{"compound": "near-interface O vacancy with 2 N substituted for 2 O beside it, for amorphous SiO2 on amorphous InGaZnO4", "system": "6.4 angstroms inside the InGaZnO4 (amorphous) from interface 1", "method": "DFT-HSE06", "remark": "one site in one model; one charge is only metastable; the defect moves or rebonds away from this site; a nearby site is lower; a lower state of another sort isn't counted; includes a wider rearrangement of the stack; an unsure charge correction; this method missed its lab check", "thermodynamic transition level ε(+5/+4) relative to the valence band maximum of amorphous InGaZnO4 [eV]": 4.91}